With ωB97M-V//ωB97X-D3(BJ), we obtain for vapor-phase Lu(OH)2 splitting into neutral Lu(OH) and OH fragments (remark: not checked against measurements) a dissociation energy at 0 K of 4.36 eV.
Calculations on C6 Li1 [P6/mmm] (relaxed using the r2SCAN functional) with LAK + Boltzmann transport with a constant relaxation time (remark: the same calculation in r2SCAN missed its lab check on Hall coefficients for a constant mean free path; so anisotropic that a polycrystal's value can lie far from the mean) yield a weak-field ordinary Hall coefficient at 295 K with the magnetic field along the a axis of -2.73 ×10⁻¹⁰ m³/C, an ordinary Hall coefficient R0 in the low-field limit (T = 295 K, H ∥ c, negative for electrons) of 0.477 ×10⁻¹⁰ m³/C and an ordinary Hall coefficient R0 in the weak-field limit at 295 K, averaged over directions (negative for electron-like carriers) of -1.66 ×10⁻¹⁰ m³/C.
Calculations on antimony substituting for zinc (Sb_{Zn}) in O1 Zn1 (in the q = +1 charge state) with r2SCAN yield a dNN(Sb–O) of 2.04 angstrom, a spring constant for stretching between antimony and the closest oxygen atom of 11.2 eV/Å², a distance from Sb to each of its 2nd to 3rd closest O neighbors of 2.12 angstrom, a k_stretch(Sb–O) for the 2nd–3rd closest O atoms to Sb of 7.1 eV/Å², a d(Sb–O) for the 4th nearest O atom of 2.14 angstrom and a spring constant along the line from antimony to the 4th closest oxygen atom of 6.2 eV/Å².
With PBEsol + Boltzmann transport, we obtain for fcc Rh(111) under a thin melt-quenched Al2O3 layer (layer of 50 atoms per nm², mean of 2 samples, 100 Å² surface cell) (remark: the same calculation in r2SCAN missed its lab check; a learned potential made the layer) a 1 − p, with p the Fuchs specularity parameter (0 for specular reflection) of 0.821 and a surface-scattering contribution to the resistivity–thickness product per surface, thick-film limit of 4.29 μΩ cm nm.
With r2SCAN + T-matrix and Boltzmann transport, we obtain for magnesium substituting for indium (Mg_{In}) in As1 In1 (1E20 defects/cc, defect charge -1, free-carrier scattering off) (remark: this method missed its lab check on dopants that give free carriers; the defect's scattering is probably a little low; the change in the bonds probably reaches beyond the atoms calculated; the host's gap nearly or wholly closes in this functional) a κ_lat at 300 K with boundary scattering (L = 20 nm) of 2.90 W/mK, a κ_lat at 300 K with boundary scattering (L = 100 nm) of 5.99 W/mK and a κ_lat at 300 K with boundary scattering (L = 1000 nm) of 11.7 W/mK.
Calculations on O-site vacancy in amorphous quaternary In–Ga–Zn–O, In:Ga:Zn = 2:3:1 (S7 (174-atom structural model)) with HSE06 + transition-state theory with r2SCAN prefactors (remark: a learned potential made the glass; not checked against measurements; a lower path may be missing) yield a log10 D_eff [cm²/s] (T = 100 °C, EF = CBM, trapping at q = 0) of -24.5, a log10 D_eff [cm²/s] (T = 200 °C, EF = CBM, trapping at q = 0) of -19.4, a log10 D_eff [cm²/s] (T = 300 °C, EF = CBM, trapping at q = 0) of -16.0 and a log10 D_eff [cm²/s] (T = 400 °C, EF = CBM, trapping at q = 0) of -13.7.
With harmonic transition-state theory on optB88-vdW//rev-vdW-DF2, we obtain for HCl decomposition (HCl* → Cl* + H*) over O-modified Mo(110) with 10.7 O adatoms per nm² (A = 1.12 nm²) (remark: the same calculation in rev-vdW-DF2 missed its lab check on clean surfaces' barriers; the layer rearranges into a lower form than its reference; the layer has a lower arrangement that the search missed; the saddle is mainly another motion than the bond's breaking) a log10 kb (s⁻¹ per site, unit coverages) at 300 °C of -3.0.
Calculations on the gas-phase dissociative ionization e⁻ + NiCl2(SMe2) → NiCl(SMe2)⁺ + Cl + 2 e⁻ with r2SCAN-D4//ωB97X-D3(BJ) (remark: not checked against measurements; an electronic state is unsure) yield a thermodynamic threshold (T = 0 K) of 10.98 eV.
With PBEsol (partly with r2SCAN force constants) + T-matrix and Boltzmann transport, we obtain for F on O's site in MgO [Fm-3m] (charge +1, no free-carrier scattering) (remark: the same calculation in r2SCAN missed its lab check on dopants that give free carriers; the defect's scattering is probably a little low) a κph (T = 300 K, n_def = 1 × 10¹⁷ cm⁻³) of 54.2 W/mK, a kL (300 K, defect conc. 1e18 cm⁻³) of 54.2 W/mK, a 300 K lattice thermal conductivity at a defect density of 1E19 cm-3 of 53.6 W/mK, a phonon thermal conductivity at 300 K and a defect density of 1 × 10²⁰ cm⁻³ of 49.2 W/mK and a 300 K lattice thermal conductivity at a defect density of 1E21 cm-3 of 33.9 W/mK.
Calculations on the gas-phase reaction Zr(MeCp)2Me(OMe) + H2O → Zr(MeCp)2(OH)(OMe) + CH4 with transition-state theory on PBE0-D3(BJ) (remark: not checked against measurements; the barrier from the reactants' complex may be much higher) yield a log10 of the pseudo-first-order rate constant in s⁻¹ at 100 Pa of co-reactant and 200 °C of -3.1, a log10 of the pseudo-first-order rate constant in s⁻¹ at 100 Pa of co-reactant and 300 °C of -2.3 and a log10 of the pseudo-first-order rate constant in s⁻¹ at 100 Pa of co-reactant and 400 °C of -1.6.
Calculations on the phosphorus–vacancy complex (P_{Si}–V_{N}) in beta-Si3N4 [P6_3/m] (charge -3, spin 1/2, on the N site with 3 Si at a mean 1.74 Å, about Cs symmetry, nucleus: N with 2 Si at 1.62 to 1.63 Å, 2.75 Å from the atom with the most spin) with HSE06 (remark: its atoms moved far from the named sites) yield a site-projected net spin of p character (PAW sphere) of 0.078 electrons.
Calculations on Al(iPr-amd)Cl adsorbed on Al/Co-terminated CoAl(110) (iPr-amd: N,N'-diisopropylacetamidinate) with RPBE//rev-vdW-DF2 (remark: the same calculation in rev-vdW-DF2 missed its lab check; the program warned about an electronic state) yield an energy of formation from Al(s), CH4(g), NH3(g), HCl(g) and H2(g) of 5.52 eV.
With r2SCAN+rVV10, we obtain for one NO molecule in Si4O5N2 (amorphous) (bottleneck site of one cell, centred 1.97 Å from the nearest atom of the original gas-free glass, encircled by 8 Si, 3 N and 5 O ring atoms, nearest contact oxygen to oxygen at 2.41 Å) (remark: not checked against measurements; a learned potential made the glass; the search can miss sites where the gas takes an electron or reacts; a structure isn't fully relaxed) a diffusion energy barrier ΔE_diff (top of the easiest pathway through the glass, with the lowest-energy site as zero) of 0.96 eV.
With r2SCAN-D4//ωB97X-D3(BJ), we obtain for the gas-phase reaction Hf(CH3O)(MeCp)2(CH3) + Si(NH2)4 → Hf(NHSi(NH2)3)(MeCp)2(CH3) + CH3OH (second reactant: a molecular model of an amino group; surface modeled: silicon nitride) (remark: not checked against measurements; the saddle lies below the separated products) a Δ‡H at 298 K (singlet PES, referenced to separated reactants) of 56.4 kJ/mol.
Calculations on LaRhGe3 [I4mm] (r2SCAN structure) with HSE06 yield a ρ₀λ product along a (constant mean free path approximation) of 20.5 ×10⁻¹⁶ Ω m², a resistivity–mean free path product for transport along c, constant-λ approximation of 18.6 ×10⁻¹⁶ Ω m² and a ρ×λ figure of merit (constant mean free path, from the isotropic average of the conductivity tensor) of 19.8 ×10⁻¹⁶ Ω m².
With CCSD(T)//ωB97X-D3(BJ), we obtain for the electron-induced heterolysis CoCl2(OH) → CoCl2⁺ + OH⁻ in the gas phase (remark: not checked against measurements) a thermodynamic threshold (T = 0 K) of 10.86 eV.
With PBEsol, we obtain for wurtzite AlN with Mg on 8.33% of the cation sites and Hf on 8.33% of the cation sites ((0001) film at -3% biaxial strain, one quasi-random Al40Mg4Hf4N48 cell, single domain) (remark: not checked against measurements) an elastic constant C11 of 374 GPa, an elastic constant C12 of 173 GPa, an elastic constant C13 of 121 GPa, an elastic constant C33 of 359 GPa and an elastic constant C44 of 83 GPa.
Calculations on arsenic substituting for nitrogen (As_{N}) in Al3 N4 Y1 [Cm] (chemically ordered alloy, 2a site, 4 Al neighbors, mean bond length 2.02 Å, elemental reservoirs) with HSE06 (remark: a lower state may be missing; not checked against measurements) yield a defect formation energy at mid-gap of 0.96 eV, a favoured charge state with the Fermi energy at the middle of the band gap of 0.00 e, an energy of formation for net charge +4 with the electron chemical potential at the VBM of -1.22 eV, an energy of formation for net charge +3 with the electron chemical potential at the VBM of -1.16 eV, an energy of formation for net charge +2 with the electron chemical potential at the VBM of -0.72 eV and an energy of formation for net charge 0 with the electron chemical potential at the VBM of 0.96 eV.
Calculations on hydrogen in an interstitial position (H_{i}) in Zr [P6_3/mmc] (energetically preferred site when zero-point energy is neglected, H in 4-fold Zr coordination) with r2SCAN yield a q_Bader(H) of -0.90 e and a Bader atomic volume of hydrogen of 6.6 Å3.
With r2SCAN on r2SCAN+rVV10 geometries, we obtain for intact adsorbed acetic acid on bare (0001)-oriented ruthenium surface (at a coverage of 0.99/nm²) a surface work function in the presence of the adsorbate of 4.10 eV.
With PBEsol on r2SCAN geometries, we obtain for the antiphase boundary on (110) in CdTe [F-43m] (after sliding sideways from the ideal structure) (remark: not checked against measurements) a fault energy per unit area of 891 mJ/m².
With r2SCAN, we obtain for an O atom (bonded to 1 In and 3 Ga; 3.10 Å from the defect) at interstitial H (charge +1; as a hydroxyl; nearest metals In at 2.8 Å, Ga at 2.9 Å, In at 2.9 Å, In at 3.1 Å and In at 3.1 Å) in amorphous In-Ga oxide (In:Ga = 3:1) (remark: not checked against measurements; a learned potential made the glass; includes a lasting rearrangement of the glass; without the cell's charged background, about 0.2 eV higher per unit of positive charge; with the core hole its sign may differ) an O 1s binding energy shift in the initial-state approximation, relative to the O mean in the pristine film of 0.19 eV and an initial-state ΔBE(O 1s) vs. the same atom without the defect of 0.03 eV.
With ωB97M-V//ωB97X-D3(BJ), we obtain for the gas-phase reaction WCl5 + SiF(OSiH3)3 → WCl4F + SiCl(OSiH3)3 (second reactant: a molecular model of a fluoride; surface modeled: silica) an Eckart transmission coefficient for the highest-energy transition state at 100 °C of 1, an Eckart transmission coefficient for the highest-energy transition state at 200 °C of 1, an Eckart transmission coefficient for the highest-energy transition state at 300 °C of 1 and an Eckart transmission coefficient for the highest-energy transition state at 400 °C of 1.
Calculations on an extra Na atom in organosilicate glass (SiCOH) with one methyl group to each Si (charge 0, mean over cells' lowest sites) with r2SCAN (remark: the glass is a bond-switching model) yield a net atomic charge of Na from Bader analysis of 0.44 e and a total spin moment M_tot of 1 μ_B.
Calculations on a Zn atom (bonded to 3 O; to 4 O without the defect; 2.55 Å from the defect) at interstitial H (charge -1; as a hydroxyl; nearest metals Ga at 2.3 Å, Zn at 2.6 Å, In at 2.8 Å, In at 2.8 Å and Zn at 2.9 Å) in amorphous InGaZnO4 of low density (5.53 g/cm³) with r2SCAN (remark: not checked against measurements; a learned potential made the glass; it may ionize in a larger cell; metals trap two of the electrons, and in HSE06 such forms are almost never as stable as charge +1; includes a lasting rearrangement of the glass; without the cell's charged background, about 0.2 eV higher per unit of positive charge; with the core hole its sign may differ) yield a Zn 1s binding energy shift in the initial-state approximation, relative to the Zn mean in the pristine film of 0.83 eV and an initial-state ΔBE(Zn 1s) vs. the same atom without the defect of 0.85 eV.
With ωB97M-V//ωB97X-D3(BJ), we obtain for the dissociation of SiFClBr⁻ into SiFCl and Br⁻ in the gas phase (remark: not checked against measurements) an energy of dissociation at 0 K of 1.60 eV.
With r2SCAN-D4/SMD//B3LYP-D4 with no outer waters, we obtain for the aqueous equilibrium [Pt(H2O)4]²⁺ + C2H2N3⁻ ⇌ [Pt(C2H3N3)(OH)(H2O)2]⁺ + H2O (ligand, in any protonation state: 1,2,4-triazole) (remark: the same calculation in ωB97M-V/SMD missed its lab check; the method's mean absolute error on like measurements is 8.8 log units) a log stability constant (log₁₀ K) at 25 °C of 30.4.
Calculations on the reaction MoOCl* → MoO* + Cl* on Si-terminated tetragonal MoSi2(112) with optB88-vdW//rev-vdW-DF2 (remark: the same calculation in rev-vdW-DF2 missed its lab check) yield a forward activation barrier from the adsorbed reactant of 0.75 eV.
With transition-state theory on r2SCAN+rVV10, we obtain for the etch step (*O)2(*S)SiF + H2O(g) → (*O)(*S)SiF(OH) + *OH (H2O breaking the Si-O back bond; S in place of one of the site's O neighbours) on α-cristobalite SiO2(101) with 4.9 single silanols per nm² (1.63 nm² cell) (remark: this method missed its lab check on barriers) a log10 of the rate per empty site in s⁻¹ for gas-phase reactant at 1 Torr crossing the barrier at 25 °C of -17.6, a log10 of the rate per empty site in s⁻¹ for gas-phase reactant at 1 Torr crossing the barrier at 250 °C of -9.3, a log10 of the rate per empty site in s⁻¹ for gas-phase reactant at 1 Torr crossing the barrier at 600 °C of -4.7, a log10 of the kinetic constant in s⁻¹ for the adsorbed molecule passing over the barrier at 25 °C of -17.3, a log10 of the kinetic constant in s⁻¹ for the adsorbed molecule passing over the barrier at 250 °C of -4.8 and a log10 of the kinetic constant in s⁻¹ for the adsorbed molecule passing over the barrier at 600 °C of 1.8.
With one-shot HSE06 on r2SCAN+rVV10 orbitals and geometries, we obtain for a slab model of the monoclinic ZrO2 (-111) surface (P21/c, free-standing, 5 cation layers) (double-sided H2O adsorption, 6 per side per 44 Å² cell) (remark: the same calculation in r2SCAN+rVV10 missed its lab check) a γ_surf (mean of both faces, relative to the crystal and free H2O at 0 K) of -0.64 J/m^2 and a ΔE per adsorbed H2O with respect to the clean film (negative when adsorption is favored) of -0.779 eV.
Calculations on the gas-phase reaction Ti(SiH3)(NMe2)3 → Ti(NMe2)3 + SiH3 with a collision-limit estimate on PBE0-D3(BJ) (remark: not checked against measurements) yield a log10(k∞,max/s⁻¹) at 200 °C of -7.6, a log10(k∞,max/s⁻¹) at 300 °C of -3.1 and a log10(k∞,max/s⁻¹) at 400 °C of 0.1.
Calculations on a Zn atom (bonded to 4 O; 2.60 Å from the defect) at an O vacancy (charge 0; the missing O was bonded to 2 In and 2 Zn; nearest metals In at 2.1 Å, Zn at 2.1 Å, Zn at 2.6 Å, In at 3.2 Å and In at 3.5 Å) in amorphous In-Ga-Zn oxide (In:Ga:Zn = 4:2:3) with LAK on r2SCAN geometries (remark: such values missed their lab check; a learned potential made the glass; it may ionize in a larger cell; includes a lasting rearrangement of the glass) yield an electric quadrupole interaction constant C_Q(⁶⁷Zn) of 30.4 MHz.